Computed values

compound; symmetry; case; theory; remark; bulk modulus [GPa]
BeBr4Cu2; I-42m; -; PET-OMat-S+D3(BJ) (machine-learned potential); -; 32
Ga3Ge4Pt4Zn; P-43m; -; MACE-MPA-0 (machine-learned potential); -; 98
CoGaHfRu; F-43m; -; PET-OMat-S (machine-learned potential); -; 186
AgPtZr4; P4/mmm; -; MACE-MPA-0 (machine-learned potential); -; 120
GaPdRuTi; I-4m2; -; PET-OMat-S (machine-learned potential); -; 182
HfRe4Zr; F-43m; -; GGA-PBEsol; -; 273
MoRu7; Fmm2; -; GGA-PBEsol; -; 338
PdNiSn4; P4/mmm; -; GGA-PBEsol; -; 93
Au3Ag4; Immm; -; GGA-PBEsol; -; 143
C4CaN4S4Sr; C2; -; GGA-PBEsol; -; 29
AuPd4; Immm; -; GGA-PBEsol; -; 198
LaZrCo2Si2; P-3m1; -; GGA-PBEsol; -; 122
KRbSe; F-43m; -; GGA-PBEsol; -; 17
Ba2BiK2Sb; P-4m2; 1/1 SL; PET-MAD-S 1.6 (machine-learned potential); -; 19
P4Te3; R-3m; -; r²SCAN; doubtful: it relaxed to a cell whose proportions differ from the given one's by over 8%; 26
Mo2Si4VZr; Pmm2; -; GGA-PBEsol; -; 176
Al2Nb5V; I4/mmm; -; HSE03; -; 165
Ba6MgS8Zn; R32; -; HISS+SOC; -; 45
MnSn4; Im-3m; -; r²SCAN; -; 54
Ta3Te; Pm-3n; -; SevenNet-l3i5 (machine-learned potential); -; 186
Hg3SSe2TeZn; Pmm2; -; PET-OMAD-S (machine-learned potential); -; 50
CCdHf2; R3m; -; GGA-PBEsol; -; 125
AlCs3H3Sb3Sc2; R3; -; PET-MAD-S 1.6+D3(BJ) (machine-learned potential); -; 25
V2NSb; P63/mmc; -; GGA-PBEsol; -; 149
AlNiPdTi; F-43m; -; MACE-MPA-0 (machine-learned potential); -; 144
CHfZr3; Pm-3m; -; LDA; -; 145
AsInO4; I4_1/amd; -; SevenNet-0 (machine-learned potential); -; 127
Gd3OTi; P-4m2; -; GGA-PBEsol; doubtful; 76
TaSe4; P4/mcc; -; GGA-PBEsol; -; 57
MgZn3Se4; P-43m; -; GGA-PBEsol; -; 60
Ir3Mg; Cmmm; -; HSE06; -; 278
Ca3Hg2Ga; P4/mmm; -; HSE06; -; 38